Computed values

With optB88-vdW, we obtain for thiospinel ZnCr<sub>2</sub>S<sub>4</sub> (-2.4% biaxial strain in the (001) plane) a largest single-site spin moment (m<sub>max</sub>) of 2.850 Bohr magnetons. Calculations on rutile SnO<sub>2</sub> (P4<sub>2</sub>/mnm) (+1.5% uniaxial strain along [001], other dimensions held) with DFT (PBE) yield an energy relative to the unstrained structure of 2.954 meV atom⁻¹ and a uniaxial normal stress (compression negative) of 5.314 GPa. With DFT (PBE), we obtain for ordered In<sub>0.5</sub>Al<sub>0.5</sub>P<sub>0.5</sub>Sb<sub>0.375</sub>As<sub>0.125</sub> (R3m) (+1% biaxial strain in the (0001) plane) a perpendicular strain ε<sub>⊥</sub> along the (0001) normal of -0.510 %. With DFT (PBE), we obtain for Hg1 Mn4 O8 (C2/m) a density ρ of 3.765 g/cm3, a ⟨d<sub>NN</sub>⟩ of 2.047 Å, a unit-cell parameter a of 9.946 Å, a unit-cell edge length b of 5.745 Å, a unit-cell parameter c of 8.930 Å and a conventional unit-cell parameter β of 108.6 deg. Calculations on InS (Pnma) with SCAN yield a theoretical VBM–CBM gap of 0.00 eV. Experiment gives InS (orthorhombic, Pnnm) a band gap of 2.07 eV (4.2 K). With DFT (PBEsol), we obtain for SrHfO3 (Pnma) (+2.4% biaxial strain in the (001) plane) a first-shell O bond distance (max.) of 2.115 Å and a perpendicular strain ε<sub>⊥</sub> along the (001) normal of -1.889 %. With SevenNet-l3i5 (machine-learned potential), we obtain for C2 Co3 Fe3 Zn2 (P4mm) (+1% biaxial strain in the (001) plane) an energy relative to the unstrained structure of 1.876 meV atom⁻¹ and a mean in-plane stress (negative in compression) of 2.788 GPa. With DFT (PBE), we obtain for Ag2InSn (Cmmm) (-1% biaxial strain in the (010) plane) a Fermi velocity averaged over the Fermi surface of 11.30 10⁵ m/s, an energy relative to the unstrained structure of 2.704 meV atom⁻¹ and a mean in-plane stress (negative in compression) of -1.052 GPa.